Computed values

According to rev-vdW-DF2, the reaction Mo(NH)(CO)* → Mo(CO)* + NH* on Mo/N-terminated β-Mo2N(001) has a Mo-N bond length in the transition state (breaking bond) of 3.12 angstrom, an imaginary frequency of the transition state (magnitude, rigid slab) of 261 cm-1, a Bader charge on the adsorbate in the transition state (net) of -1.17 e and an E_ZPE(TS) − E_ZPE(IS) of -0.06 eV.